Simulation summary

Ti2S3Te in P3m1 | HSE06+D3(BJ) | elastic constant C33: 67.96 GPa | elastic constant C44: 22.94 GPa | Poisson's ratio (Hill average): 0.203